Simulation summary

We ran r²SCAN on rhombohedral Nb3AsP6O24 (space group R3) and found that its elastic constant C15 is -2.2 GPa.